Calculated properties

Q: What does r2SCAN meta-GGA give for grain boundary diffusion of Ni along the Σ5 (210)[001] symmetric tilt grain boundary in fcc Ag (remark: this method missed its lab check; may depend on the cell's width)?
A: The relative energy of the Ni interstitial or interstitialcy, referenced to the most stable Ni state there is 0.13 eV.